Computed values

Within transition-state theory on optB88-vdW//r2SCAN+rVV10 (no better than guessing on published processes), the initial uptake of tetrakis(dimethylamido)hafnium after the inhibitor butanal (100 Pa; a full layer wherever it stays) on clean W(110) vs. AlN(0001) with 75% of the top-layer Al atoms capped by NH2 and the other 25% by NH3 (partial pressure of the precursor: 10 Pa) (remark: r2SCAN+rVV10 missed its lab check on sticking probabilities; first steps on ideal surfaces, not a film's selectivity; this approach missed its lab check on selectivity; uptake on AlN is rough; uptake on W(110) may be too high) is found to have a log10 of the uptake rate on W(110) over that on AlN (150 °C) of -9.0, a log10 of the uptake rate on W(110) over that on AlN (250 °C) of -7.8 and a log10 of the uptake rate on W(110) over that on AlN (350 °C) of -6.9.
HfO2 with the monoclinic P21/c structure, Pb acceptors on 3.12% of the cation sublattice, O-site vacancies (1.56%) providing charge compensation (zero external stress, random alloy modelled by one Hf31PbO63 SQS) was studied in GGA-PBEsol (remark: not checked against measurements), where its shortest edge of the pseudocubic cell equals 5.091 Å, its middle edge of the pseudocubic cell equals 5.197 Å and its longest edge of the pseudocubic cell equals 5.271 Å.
Within r²SCAN, a phosphorus atom occupying a nitrogen lattice site in wurtzite AlN (space group P63mc) (lowest-energy structure taken separately for each charge) (remark: not checked against measurements) is found to have a lowest principal value of the elastic dipole (positive if it expands the crystal) (charge +1, Fermi level at the valence band top) of 18.8 eV, a middle principal value of the elastic dipole (positive if it expands the crystal) (charge +1, Fermi level at the valence band top) of 19.2 eV and a highest principal value of the elastic dipole (positive if it expands the crystal) (charge +1, Fermi level at the valence band top) of 19.2 eV.
The reaction N-H* + Mo(NtBu)2(NMe2)2 → N-Mo(NtBu)2(NMe2)* + HNMe2 (Mo(NtBu)2(NMe2)2 = bis(tert-butylimido)bis(dimethylamido)molybdenum) at a full inhibitor layer of butanal (bound by butanal → C4H8O*; 0.9 per nm²) on amorphous Si3N4 with 4.3 NH2 and 4.3 NH per nm² (1.16 nm² cell, gas at 10 Pa) was studied in transition-state theory on HSE06-D3(BJ)//r2SCAN+rVV10 (remark: not checked against measurements; its edge-sharing tetrahedra may be unusually reactive; one patch of a glass that a learned potential made; the slab has a lower form; with estimated vibrations), where its log10 of the reverse rate constant in s⁻¹ (250 °C) equals 8.1 and its log10 of the reaction probability per collision (250 °C) equals -3.7.
COOH* dissociation to COH* + O* at the (111) surface of iridium was studied in harmonic transition-state theory on RPBE//rev-vdW-DF2, where its log10 of the forward rate constant in s⁻¹ (200 °C) equals -6.6, its log10 of the forward rate constant in s⁻¹ (300 °C) equals -3.1, its log10 of the forward rate constant in s⁻¹ (400 °C) equals -0.7 and its log10 of the backward rate constant in s⁻¹ (300 °C, per site at unit coverages) equals -0.8.
Within r2SCAN+rVV10 on rescaled rev-vdW-DF2 geometries, O in place of one Co atom 3.8 Å below the Co/Si-terminated CoSi2(110) surface (O relaxes off the site) (remark: the same calculation in rev-vdW-DF2 missed its lab check on pure metals) is found to have a substitution energy (O taken from gaseous H2O minus H2, Co returned to ferromagnetic solid Co) of 1.80 eV.
the (21-33) twin in hcp Ru was studied in r²SCAN (remark: not checked against measurements), where its work of separation equals 4.87 J/m².
Within HSE06 (relaxed in HSE06), low-density a-InGaZnO4 (5.53 g/cm³) with interstitial H (168-atom model no. 6, E_F = E_CBM, chemical potential from ½H2) (remark: a learned potential made the glass; the activation energy is too high, to judge by measurements) is found to have a lowest formation energy plus long-range migration barrier (charge +1) of 0.54 eV.